Computed values

compound; case; method; remark; result
ZrSSe/HfSe₂ heterobilayer (top/bottom) in AbC/BaC stacking, upper layer S-Zr-Se bottom to top; atomic planes listed from the bottom, A/B/C for anions, layers strained to share one in-plane unit cell; optB86b-vdW; not checked against measurements; "electrostatic potential difference (vacuum above minus vacuum below) -100.1 mV; interlayer shear phonon frequency with the layers treated as rigid 13.3 cm-1; layer-breathing mode (LBM) frequency for rigid layers 31.4 cm-1"
AbC/CbA-stacked SnSSe over ZrSe₂ (S, Sn and Se planes from the bottom up); atomic planes listed from the bottom, A/B/C for anions, layers strained to share one in-plane unit cell; HSE06-D3(BJ) on r2SCAN+rVV10 geometries; not checked against measurements; electrostatic potential difference (vacuum above minus vacuum below) 388.5 mV
bilayer of GaSe-type Ga2SeTe (Te-Ga-Ga-Se from the bottom) on SnSe2 in AbC AbbA stacking; atomic planes listed from the bottom, A/B/C for anions, layers strained to share one in-plane unit cell; rev-vdW-DF2; "not checked against measurements; rough, as the gap is nearly or fully closed"; "electrostatic potential difference (vacuum above minus vacuum below) 63.9 mV; interlayer shear phonon frequency with the layers treated as rigid 16.3 cm-1; layer-breathing mode (LBM) frequency for rigid layers 24.2 cm-1"
bilayer of GaSe-type Ga2SSe (S-Ga-Ga-Se from the bottom) on SnS2 in AbC BccB stacking; atomic planes listed from the bottom, A/B/C for anions, layers strained to share one in-plane unit cell; rev-vdW-DF2; not checked against measurements; "electrostatic potential difference (vacuum above minus vacuum below) 324.8 mV; interlayer shear phonon frequency with the layers treated as rigid 16.3 cm-1; layer-breathing mode (LBM) frequency for rigid layers 30.6 cm-1"
a bilayer of HfSSe (S-Hf-Se from the bottom) on SnS2 in AbC AcB stacking; sites lettered from the bottom, anions in capitals, strained to a common lattice; HSE06-D3(BJ) on r2SCAN+rVV10 geometries; not checked against measurements; electrostatic potential difference (vacuum above minus vacuum below) 0.6 mV